First-principles data

- B at the Σ5 (310)[001] symmetric tilt grain boundary in bcc W, interstitial, 6.3 solute atoms per nm²: r2SCAN meta-GGA (remark: the solute changed the boundary's structure) shortest B-W distance 2.33 Å, Bader charge of the B solute -1.14 e, expansion normal to the boundary, relative to the clean one 0.13 Å